Compound, Space group, System, Functional, Volume [Å³/atom]
rhombohedral Ag2AlGaO4, R-3m, 1 + 1 superlattice, DFT-r2SCAN, 11.5
monoclinic Fe3CoPdPt, P2/m, 1 + 1 superlattice, DFT-PBEsol, 12.5